First-principles data

| Crystal | Symmetry | Theory | Remark | Alloy formation enthalpy from the R-3m parent compounds Te2As2Se and Te2P2Se [meV atom⁻¹] |
|---|---|---|---|---|
| As1 P3 Se2 Te4 | Cm, no. 8 | rVV10 | doubtful: the cell and its end members may not have kept one structure | -2.739 |
| As1 P1 Se1 Te2 | C2/m, no. 12 | HSE06+D3(BJ) | doubtful: it includes the strain energy of another functional's geometry | 9.152 |